First-principles data

According to PBEsol, a (010) film of Co1 Ni1 Si2 (film thickness ~12 Å, plane indexed on the ordered lattice, Ir replacing the outermost Co atoms) has a density of states within about 0.2 eV of the Fermi level of 0.434 states/eV per atom.
At the revPBE level, a (111) film of Au (about 9 Å thick, with Fe for the outermost Au) shows a net magnetic moment of 0.76 μB per atom.